DFT results

Bi5Sb3 (R3m, No. 160), -0.8% axial strain in the [11-20] direction by r2SCAN meta-GGA → cell volume per atom 34.9 Å³/atom
InSc3YN5 (Cm, No. 8) by DFT (PBE) → electron effective mass m* 0.37 m_e
Ga5As4Sb (Cm, No. 8) by HSE06@PBE → calculated lowest direct bandgap 0.859 eV
NbBiBa2O6 (P4/mmm, No. 123), same cell size and shape as Sr2BiNbO6 by DFT (PBE) → DOS near EF (about ±0.2 eV) 0.130 states/eV per atom